{"compound": "AlN(0001), with three F for every four top Al atoms", "system": "Cl atom (bonded to Si) of intact adsorbed SiCl4, coverage 1.00 per nm²", "method": "r2SCAN+rVV10", "remark": "the slab has an unscreened polarization field; at best metastable, as a reacted form is lower; a bond of the surface opens", "bond length Cl-Si [Å]": 1.98, "height above the adsorbate-free surface's top heavy atom [Å]": 2.8}